Compound & Space group & Case & Theory & Remark & Result \\
\hline
Zn5Pd2 & - & slab cut parallel to the (100) plane, about 13 Å thick, with Hg for the outermost Zn & GAM & - & density of states within about 0.2 eV of the Fermi level 0.351 states/eV per atom \\
monoclinic MoPAs(110) surface & C2/m, No. 12 & 8.9 Å film & HSE12 & - & density of states within about 0.2 eV of the Fermi level 0.299 states/eV per atom \\
LaAg2Sn2 & I4/mmm & (100) surface, 6.8 Å film & r²SCAN & doubtful & density of states within about 0.2 eV of the Fermi level 0.482 states/eV per atom \\
Mg6RhAg & I4/mmm & (100) surface, 11.4 Å film & HSE06 & - & density of states within about 0.2 eV of the Fermi level 0.351 states/eV per atom \\
orthorhombic IrRuLa4(100) surface & Cmmm, No. 65 & 18.8 Å film & HISS+SOC & - & density of states within about 0.2 eV of the Fermi level 0.455 states/eV per atom \\
hexagonal AgPdZr(11-20) surface & P6_3/mmc, No. 194 & 9.4 Å film & SOGGA & - & density of states within about 0.2 eV of the Fermi level 0.893 states/eV per atom \\
tetragonal Cu4Ag2Ni(100) surface & I4mm, No. 107 & 6.9 Å film & TM & - & density of states within about 0.2 eV of the Fermi level 0.476 states/eV per atom \\
tetragonal Pt5Cr & P4/mmm, No. 123 & - & r²SCAN & - & density of states within about 0.2 eV of the Fermi level 1.162 states/eV per atom; spin polarisation near the Fermi level 36.02 %; largest spin moment on one atom 2.941 μB \\